InGaScSb3 in I4mm, Hg substituting for In, 1 in 5 by r2SCAN meta-GGA → substitution energy E_sub 0.60 eV
MoAs(1 1 0) in I41md, tetragonal, 5.9 Å thick film by PET-OMat-S (machine-learned potential) → surface formation energy 1.46 J/m2
6H-ZnS, neutral V_{Zn} (site 3 of 3), 36-atom supercell by optB88-vdW → total magnetic moment per cell 0.019 μB, largest on-site spin moment 0.003 μB
Ca6SnGeO2 in Fm-3m, cubic, neutral Sn_{i}, 30-atom cell, chemical potentials of the pure elements by PBE+D3(BJ) (remark: doubtful: it includes the strain energy of another functional's geometry) → formation enthalpy 2.67 eV
LiI, slab model of the (110) surface, ≈11 Å thick, I → Cl substitution at the outermost I sites by DFT (PBEsol) → electron affinity (EA) 1.81 eV
In6AlAs7 in I-4m2, tetragonal, neutral V_{As} (site 2 of 4), 28-atom supercell by DFT (PBE) (remark: doubtful) → total magnetic moment per cell 0.387 μB, largest on-site spin moment 0.075 μB
SnO in Pmn21, orthorhombic, two-dimensional (2D) nanosheet, 2 ML by rVV10 → ionization potential 5.31 eV [observed: SnO (P4/nmm): ionisation energy = 4.65 eV (film, p-type, measured in air, photoelectron spectroscopy in air)]
LaSbO4 in Pbcn by r2SCAN meta-GGA → cell volume per atom 15.1 Å3/atom
β-NaS by HSE06 hybrid DFT → computed direct gap Eg,dir 2.433 eV
InAl4P3As2 in R3m by DFT (PBE) → E_form -0.48 eV per atom
4H-SiC in P63mc, hexagonal, Al_{Si} (site 1 of 2), 1-in-16 replacement by DFT (PBE) → substitution energy E_sub 1.63 eV
Hf2TiN3(10-10) in P-3m1, trigonal, 10.9 Å thick film by DFT (PBE) → computed electronic band gap 0.00 eV
SnGeSi2O8 in P-1, triclinic by DFT (PBEsol) → static k value 14.2
Ge2Si(1 0 0) in Pmn21, orthorhombic, d_slab = 7.8 Å, hydrogen termination by SCAN (remark: doubtful: it includes the strain energy of another functional's geometry) → surface energy referenced to the bulk and molecular H2 0.283 J/m2
RhAuPb4(1 0 0) in I422, tetragonal, 7.0 Å thick film by PET-OMAD-S (machine-learned potential) → surface formation energy 0.45 J/m2
BiSbSTe2 in R3m, rhombohedral, two-dimensional (2D) nanosheet, 3 ML by DFT-LDA (remark: doubtful) → vacuum work function 4.36 eV